SrNaP (P4/nmm) by BEEF-vdW → mass density 3.00 g/cm3, decomposition energy ΔE$_d$ (compound minus competing phases) 23 meV per atom